First-principles data

Within r2SCAN meta-GGA, LuNi4Sn (F-43m) is found to have a plasma energy ħω_p of 2.99 eV, a vF,rms of 2.78 ×10⁵ m/s and a bulk resistivity × electron mean free path of 16.2 ×10⁻¹⁶ Ω m².

Within r2SCAN meta-GGA, the Mg-Ni-Pd-Ga compound MgNiPdGa (F-43m) is found to have a nearest-neighbour bond length d(Mg–Ni) of 2.62 Å, a nearest-neighbour bond length d(Mg–Pd) of 2.62 Å and a nearest-neighbour bond length d(Ni–Ga) of 2.62 Å.

C6H10N4 (P21/c) was studied in r²SCAN+rVV10 shifted to the HSE06 gap, where its refractive index along the b axis at 589 nm equals 1.65, its 589 nm refractive index for polarization 44° off the c-axis equals 1.71 and its RI at 589 nm (vibration direction 14° from a) equals 1.95.

Fr2ScTe3 (francium scandium telluride) (Cmcm) was studied in r²SCAN+rVV10, where its mean atomic volume equals 44.4 Å³/atom.

Mg3Pt12Ge (P4/mmm) was studied in r2SCAN meta-GGA, where its mean atomic volume equals 15.2 Å³/atom.

AgIF6 (Fm-3m) was studied in HSE06 hybrid DFT, where its theoretical band gap equals 3.24 eV.

Cu2MgO4 (Cmcm) was studied in r2SCAN meta-GGA, where its n-type DOS effective mass equals 2.3 mₑ, its electron effective density of states (Nc) at 300 K equals 9e+19 per cm³, its CB1–CB2 separation within the CBM spin channel equals 0.10 eV, its effective mass (holes) equals 2.2 mₑ, its effective hole mass for density of states calculations equals 2.5 mₑ and its valence-band effective DOS at 300 K equals 1e+20 per cm³.

Within r2SCAN meta-GGA, Fe3Ge (iron germanide) (Pmmn) is found to have a heat of formation of -0.01 eV atom⁻¹.

the Nb-V-Au compound NbV2Au2 (I4/mmm) was studied in r2SCAN meta-GGA, where its heat of formation equals -0.13 eV atom⁻¹.

Within r²SCAN+rVV10, Ba3SbP (P21/c) is found to have a modulus of elasticity in shear of 13.4 GPa, an elastic modulus (E) of 34.7 GPa, a ν of 0.29, a ρ of 4.75 g cm⁻³, a B of 25.7 GPa and a universal elastic anisotropy (AU) of 1.6.

La2ON (P-3m1) was studied in r2SCAN meta-GGA, where its spectral reflectance R(λ) at 450 nm equals 19 %, its spectral reflectance R(λ) at 550 nm equals 20 %, its spectral reflectance R(λ) at 633 nm equals 22 % and its spectral reflectance R(λ) at 650 nm equals 23 %.

Within r2SCAN meta-GGA, EuY(BO3)2 (R-3) is found to have an n-type DOS effective mass of 9.3 mₑ, an electron effective density of states (Nc) at 300 K of 7.2e+20 per cm³, a CB1–CB2 separation within the CBM spin channel of 4.80 eV, a spin splitting between the conduction band edges of 3.89 eV, an effective mass (holes) of 2.1 mₑ and an effective hole mass for density of states calculations of 1.5 mₑ.

Within HSE06 hybrid DFT, K2Tl4O7 (potassium thallium oxide) (P-31m) is found to have a theoretical smallest valence-to-conduction band separation at the same k-point of 1.22 eV, a theoretical fundamental gap including spin–orbit effects of 1.13 eV and a theoretical SOC-corrected minimum direct gap of 1.18 eV.

Within r2SCAN meta-GGA, Ba2Mn3Bi2O2 (barium manganese bismuth oxide) (I4/mmm) is found to have an average Bader volume per Ba atom of 25.0 Å3, an average Bader volume per Mn atom of 15.5 Å3, an average Bader volume per Bi atom of 39.4 Å3 and an average Bader volume per O atom of 15.0 Å3.

Within r2SCAN meta-GGA, Ba2MgPd3Sn4 (P-4m2) is found to have a theoretical fundamental gap including spin–orbit effects of 0.00 eV.

Within r2SCAN meta-GGA, the Ti-Cr-Pt compound TiCr2Pt9 (P4/mmm) is found to have an abs(m_spin) on Cr (SOC) of 3.18 μ_B and a total spin magnetization with SOC of 6.08 μB per formula unit.